Computed values

| formula | space group | method | result | expt. |
|---|---|---|---|---|
| wolframite-type ScNbO4 | #13 | r²SCAN | mass density 4.80 g/cm^3; signed distance to the hull of all other phases (positive above) -54 meV atom⁻¹; cohesive energy 7.00 eV per atom | - |
| MnPd | #123 | OFR2 | mass density 9.51 g/cm^3; density of states at the Fermi level 0.11 per eV per atom | - |
| ScZr3 | #221 | r²SCAN | mass density 5.65 g/cm^3; signed distance to the hull of all other phases (positive above) 80 meV atom⁻¹; cohesive energy 5.21 eV per atom; density of states at the Fermi level 1.51 per eV per atom | - |
| Ca2PdO3 | Immm | r²SCAN | mass density 4.95 g/cm^3; signed distance to the hull of all other phases (positive above) 60 meV atom⁻¹; cohesive energy 5.12 eV per atom | - |
| NaBaIrH6 | F-43m | r²SCAN | mass density 5.04 g/cm^3; signed distance to the hull of all other phases (positive above) -28 meV atom⁻¹; cohesive energy 3.32 eV per atom | - |
| HfNi4P2 | P42/mnm | r²SCAN | mass density 9.46 g/cm^3; signed distance to the hull of all other phases (positive above) -19 meV atom⁻¹; cohesive energy 5.34 eV per atom; density of states at the Fermi level 0.77 per eV per atom | - |
| Hf2MoHg | Fm-3m | r²SCAN | mass density 14.01 g/cm^3; signed distance to the hull of all other phases (positive above) 144 meV atom⁻¹; cohesive energy 4.75 eV per atom; density of states at the Fermi level 0.62 per eV per atom | - |
| HfMnB3 | #63 | r²SCAN | mass density 9.33 g/cm^3; cohesive energy 6.38 eV per atom; density of states at the Fermi level 0.154 per eV per atom | - |
| chalcopyrite CuGaS2 | - | r²SCAN+rVV10 | mass density 4.46 g/cm^3; signed distance to the hull of all other phases (positive above) -67 meV atom⁻¹; cohesive energy 4.04 eV per atom | density = 4.35 g/cm³ (gallite, calculated from X-ray cell) |
| Ag32Zr8Se31S | #8 | HSEsol | mass density 6.10 g/cm^3; signed distance to the hull of all other phases (positive above) 23 meV atom⁻¹ | - |
| IrTe2 | #164 | r²SCAN+rVV10 | mass density 10.17 g/cm^3; cohesive energy 4.51 eV per atom; density of states at the Fermi level 0.566 per eV per atom | density = 10.3 g/cm³ (X-ray density) |
| La3YSc4O12 | #6 | r²SCAN | mass density 5.57 g/cm^3; signed distance to the hull of all other phases (positive above) 13 meV atom⁻¹; cohesive energy 7.13 eV per atom | - |